Computed values

Calculations on NbO₈P₂Rb (C2/m) with PET-OMAD-S (machine-learned potential) yield a lowest optical phonon at the zone centre (negative if imaginary) of 38.33 cm⁻¹.
With r²SCAN, we obtain for MgO₆WZn₂ (P2₁/c) an energy of formation of -2.2 eV/atom.
Calculations on Co₃FeMn₄ (P4/mmm) with DFT-LDA yield a density of states within about 0.2 eV of the Fermi level of 1.107 states/eV per atom, a spin polarisation near the Fermi level of 71.79 %, a shear modulus (Hill average) of 105.5 GPa, a Young's modulus (Hill average) of 277.8 GPa, an elastic constant C11 of 328.1 GPa and an elastic constant C12 of 215.8 GPa.
Calculations on Pd9AgBi2 (P4/mmm) (at 6 GPa) with r²SCAN-L yield a density of states within about 0.4 eV of the Fermi level of 0.612 states/eV per atom.
With PBEsol+SOC, we obtain for CrVZrN3 (P3m1) a density of states within about 0.2 eV of the Fermi level of 0.483 states/eV per atom, a largest spin moment on one atom of 2.234 μB and a largest orbital moment on one atom, in size of 0.023 μB.
Calculations on CoCu (R3̄m) (at 10 GPa) with LAK yield a density of states within about 0.2 eV of the Fermi level of 0.438 states/eV per atom, a mean Fermi velocity of 5.828 10⁵ m/s, a spin polarisation near the Fermi level of -43.15 % and a largest spin moment on one atom of 1.926 μB.
Calculations on Ga3B4N4P3 (R3m) (at 4.5 GPa) with rev-vdW-DF2 yield a density of states within about 0.4 eV of the Fermi level of 0.102 states/eV per atom.
Calculations on BiCa₂CdP (Cmc2₁) (-2.25% uniaxial strain along [100]) with r²SCAN yield a volume of 27 Å³/atom.